[PET-MAD-S 1.6 (machine-learned potential)] Ga3AlBAs5 in R3m: elastic modulus C44 = 44.40 GPa, Poisson's ratio νH in the Hill approximation = 0.232, Vickers hardness HV from an empirical formula = 7.204 GPa, vL (polycrystal) = 5.267 km/s, polycrystalline transverse sound velocity = 3.111 km/s, Debye temperature from elastic constants = 372.3 K